First-principles data

Compound; System; Theory; Remark; Result
MoSi2 deposited on CdSe(0001); -; r2SCAN; -; interface energy 1.66 J/m²
crystalline Ta3ZrC4 electrode on amorphous ZrO2, with 4.5 interfacial O atoms per nm²; -; r2SCAN; a learned potential made the glass; work function of the parted electrode 5.034 eV
interfacial Ga_Si in the abrupt model of SiO2 on Si(111); 1.95×10¹⁴ per cm²; r2SCAN; "a nearly equal site gives another shift; an idealized interface; this method failed its lab check"; segregation energy (from the interior of Si) -0.22 eV
amorphous La0.6Zr0.4O1.46N0.16 on top of GaN; -; dielectric-dependent PBE0; a learned potential made the glass; calculated insulator gap 4.617 eV
Ti2N deposited on ZnS(110); -; r2SCAN; -; interface energy 0.19 J/m²
Au(100) (Fm-3m) on a FePd(001) (P4/mmm) substrate; -; r2SCAN+rVV10; -; "work of separation 3.72 J/m²; shortest distance across 2.57 Å; contact potential 0.66 eV"
HoHg(110) (Pm-3m) on a RbLaS2(10-14) (R-3m) substrate; -; r2SCAN+rVV10; this method failed a lab check: work of separation; work of separation 0.76 J/m²
Fm-3m YH2(110) on I4/mmm Ca4Bi2O(001); -; r2SCAN+rVV10; -; "shortest distance across 2.27 Å; interface dipole -1.42 eV"
BAs(110) (F-43m) on a SrO2(001) (I4/mmm) substrate; -; r2SCAN+rVV10; -; "work of separation 0.33 J/m²; shortest distance across 2.90 Å; interface dipole 0.32 eV"
Ni3Bi on amorphous SiO2; -; r2SCAN; a learned potential made the glass; "effective work function 4.089 eV; work function of the parted electrode 4.031 eV; unrelaxed work of separation 0.047 J/m²"
RbBr(110) (Fm-3m) on a BaTiO3(110) (P4mm) substrate; -; r2SCAN+rVV10; -; "work of separation 0.63 J/m²; shortest distance across 2.70 Å; interface dipole -0.21 eV"
ZnSnAs2(110) (I-42d) on a CuGaTe2(110) (I-42d) substrate; -; r2SCAN+rVV10; -; "work of separation 1.28 J/m²; shortest distance across 2.34 Å; interface dipole 0.10 eV"